Calculated properties

1. Sc4PtAu3 (space group Pmm2): DFT-r2SCAN g(E_F) 0.75 per eV per atom
2. Sm2Mo4O15 (space group P-1): DFT-HSE06 (remark: 4f levels left out) calculated minimum direct band gap 3.88 eV
3. Cs2PaBr5Cl (space group I4mm): r2SCAN+rVV10 5p orbital population per Cs atom (occupied states) 6.0, occupied Cs 5p band center relative to the valence band maximum -8.92 eV, 6d orbital population per Pa atom (occupied states) 2.3, 5f orbital population per Pa atom (occupied states) 1.9, occupied Pa 5f band center relative to the valence band maximum -1.39 eV, 4p orbital population per Br atom (occupied states) 5.4
4. Sr2AlSi2 (space group C2/m): DFT-r2SCAN aluminum electric field gradient (V_zz) 0.79 ×10²¹ V/m², η_Q(Al) 0.40, Al quadrupolar coupling magnitude 2.79 MHz, highest NQR transition frequency for Al 0.813 MHz
5. BaMgZnO3 (space group Cmcm): DFT-r2SCAN Mg quadrupolar coupling magnitude 5.64 MHz, highest NQR transition frequency for Mg 1.69 MHz, zinc electric field gradient (V_zz) 1.62 ×10²¹ V/m², η_Q(Zn) 0.15, Zn quadrupolar coupling magnitude 4.77 MHz, highest NQR transition frequency for Zn 1.42 MHz
6. La2Pd5Pt5 (space group Pmmm): DFT-r2SCAN 5d orbital population per La atom (occupied states) 1.9, E_F-referenced center of mass of the occupied La 5d partial DOS -3.10 eV, 4f orbital population per La atom (occupied states) 0.2, E_F-referenced center of mass of the occupied La 4f partial DOS -2.25 eV, 4d orbital population per Pd atom (occupied states) 9.2, E_F-referenced center of mass of the occupied Pd 4d partial DOS -2.89 eV
7. TaFe2Pt (space group I-4m2): DFT-r2SCAN DOS at the Fermi level (SOC included) 0.64 per eV per atom, atomization energy per atom with SOC 5.76 eV atom⁻¹
8. La3Ni7B2 (space group R-3m): DFT-r2SCAN bare intraband plasma frequency ħω_p 3.14 eV, smallest principal Drude plasma energy ħω_p 2.89 eV, energy of the lowest-lying plasmon 11.96 eV, solar absorptance of an opaque sample 42 %, T_vis of a 10 nm film 19 %, bandwidth of hyperbolic dispersion 0.00 eV
9. Y2IrGe2 (space group P4/mbm): DFT-r2SCAN CIE L* 72, a* value -1, b* value -2, chroma in the CIE L*a*b* colour space 2
10. Cs2TlRh3F12 (space group R-3m): r2SCAN shifted to the HSE06 gap n(0) 1.75, ε_∞ 3.08, refractive index n (λ = 589 nm) 1.81, Δn (long-wavelength limit) 0.051, refractive-index anisotropy at 589 nm 0.094, V-number 15
11. C10H14Cl4 (space group P21): r2SCAN+rVV10 mean atomic volume 10.4 Å³/atom
12. Sc2FePt (space group P4/mmm): DFT-r2SCAN worst-axis ρ_0λ 12.9 ×10⁻¹⁶ Ω m², transport spin polarization 40 %